Computed values

compound  space group  theory  density of electronic states g(E) within roughly 0.2 eV on either side of the Fermi level [states/eV per atom]  stiffness matrix element C11 [GPa]  stiffness matrix element C12 [GPa]  stiffness matrix element C44 [GPa]
Cd3MgO  Pm-3m  HSE06  0.346  60.51  61.51  16.34